Within DFT (PBEsol), B2InMn2 (Cmmm) is found to have a bulk modulus of 203 GPa. Al2BaSe6Si (P1) was studied in HSE06 hybrid DFT, where its volume equals 27.0 Å³/atom. Au2InSn (I-4m2) was studied in HSE06 hybrid DFT, where its density of states within about 0.2 eV of the Fermi level equals 0.310 states/eV per atom and its mean Fermi velocity equals 11.65 10⁵ m/s. Al2Ni (Cmcm) was studied in LDA (VWN), where its density of states within about 0.2 eV of the Fermi level equals 0.429 states/eV per atom. Within r2SCAN meta-GGA, ordered Sn0.6Si0.3Ge0.1 (R3m) is found to have a highest zone-centre vibration of the computed cell of 360.7 cm⁻¹ and an energy of mixing from Sn3Ge2 and Sn3Si2 in the R3m structure of 5.616 meV/atom. ordered Ga0.8Al0.2N (R3m) was studied in DFT (PBEsol), where its volume equals 11.2 Å³/atom. Within MACE-MPA-0 (machine-learned potential), MoV6 (R-3) (+3% biaxial strain in the (0001) plane, other dimensions held) (remark: without LO-TO splitting) is found to have a highest zone-center phonon of 212 cm-1. Within HSE06 hybrid DFT, Ag3FO4S (P-43m) (at 4 GPa) (remark: without LO-TO splitting) is found to have a highest zone-center phonon of 1105 cm-1. Within PET-OMAD-S (machine-learned potential), Se4Sn2TaTe2 (C2/m) is found to have a formation energy of -0.36 eV/atom. B5N4P (I-4) (+2.4% uniaxial strain along [001]) was studied in r2SCAN meta-GGA, where its lowest optical phonon at the zone centre (negative if imaginary) equals 509.8 cm⁻¹, its mean lattice thermal conductivity at 300 K equals 151.6 W/(m K), its lattice thermal conductivity across the c axis at 300 K equals 150.3 W/(m K), its lattice thermal conductivity along the c axis at 300 K equals 154.3 W/(m K) and its mean lattice thermal conductivity at 300 K with a single isotope of each element equals 174.3 W/(m K). AgAlZr2 (P4/mmm) (+0.5% uniaxial strain along [110]) was studied in r2SCAN meta-GGA, where its mean transverse strain equals -0.163 %. CaPt2BP (I4mm) was studied in r2SCAN meta-GGA, where its volume equals 14.8 Å³/atom. ordered Zr0.75Hf0.25Si (Pm) was studied in DFT (PBEsol), where its bulk modulus equals 154 GPa. Within OFR2, BaAgGa3 (I4mm) (+1.6% biaxial strain in the (001) plane) is found to have a density of states within about 0.2 eV of the Fermi level of 0.429 states/eV per atom and a mean in-plane stress, positive in tension of 1.221 GPa. MgTi2O5 (Cmcm) was studied in DFT (PBEsol), where its computed band gap equals 2.72 eV. In the lab, MgTi2O5 (Cmcm) shows a band gap of 3.4 eV (pseudobrookite). CCsFO3Sn (P-6m2) was studied in r2SCAN meta-GGA, where its computed smallest direct gap equals 3.240 eV.